PBEsol predicts that manganese(IV) oxide (#205) (AFM, alternating (001) planes) has a net magnetization of 0.00 μB/atom.

PBEsol+D3 gives magnesium monosulfide (#186) a hole conductivity effective mass (directional harmonic mean) of 0.760 mₑ.

HSE06@PBE gives NbTaLi2O6 (#146) (+2.25% biaxial strain parallel to (0001), zero out-of-plane strain) a calculated VBM–CBM gap of 5.37 eV.

PBE gives AlB3N4 (#156) a cell parameter a of 2.706 Å, a c-axis length of 8.976 Å, a crystal density of 3.368 g/cm^3, an average nearest-neighbour interatomic distance of 1.590 Å, a shortest N–neighbor distance in the first coordination shell of 1.527 Å and a longest N bond length in the first coordination shell of 1.653 Å.

LAK predicts that tungsten mononitride (#187) (in the unit cell of NbN) has a N(E) within ~0.2 eV of EF of 0.545 states/eV per atom and an average Fermi velocity of 6.617 10⁵ m/s.

PBE gives OsPAs (#31) (at 6 GPa) a longest Os bond length in the first coordination shell of 2.509 Å and a volumetric change of -2.987 %.

LDA predicts that HgCd5S6 (#156) has a hole conductivity effective mass (directional harmonic mean) of 0.219 mₑ.

PET-OMAD-S (machine-learned potential) predicts that InAuCs2Br6 (#225) has a lowest q = 0 optical phonon frequency ν_opt (minus sign if imaginary) of 22.68 cm⁻¹.

PBE predicts that Ni2Pt (#11) (FM spin arrangement) has a cell parameter a of 4.471 Å, a unit cell dimension b of 2.673 Å, a c-axis length of 6.373 Å, a crystal density of 13.63 g/cm^3, an average nearest-neighbour interatomic distance of 2.545 Å and a lattice parameter β (conventional cell) of 90.27 °.

r2SCAN predicts that ordered Ge0.75Si0.25 (#156) (ε_biax = +2.4% in the (0001) plane) (remark: without LO-TO splitting) has a highest-frequency Γ mode without LO–TO splitting of 397 cm⁻¹.

HSE06@PBE predicts that BiF3 (Fm-3m) has a calculated direct band gap of 6.049 eV.

PBEsol gives a sheet of CuBrCl (remark: without LO-TO splitting) a highest-frequency Γ mode without LO–TO splitting of 308 cm⁻¹.